| crystal | case | method | work function [eV] |
|---|---|---|---|
| Ba2YS3 | thin (010)-oriented layer, thickness ≈ 13 Å, indices referred to the ordered cell, Se substituted for the outermost S | HSE | 2.6 |